gaseous BaMe2 was studied in PBE0-D3(BJ), where its d_Ba-C (central atom-ligand bond) equals 2.619 angstrom, its IAO net atomic charge on the central barium atom equals 1.78 e and its Bader partial charge on the Ba centre equals 1.43 e.
Within ωB97X-D3(BJ), gaseous BaMe⁻ (singlet, anion of: methylbarium) is found to have a barium–carbon distance of 2.662 angstrom.